## Sc/W co-doped tetragonal HfO$_2$ (P42/nmc) with 6.25% Sc and 3.12% W on the cation sites, relaxed lattice parameters and positions (zero stress), one Hf$_{29}$Sc$_2$WO$_{64}$ SQS, no configurational averaging
r2SCAN results
remark: not checked against measurements; the tetragonal cell is distorted, and is tetragonal only on average
mean optical permittivity: 4.73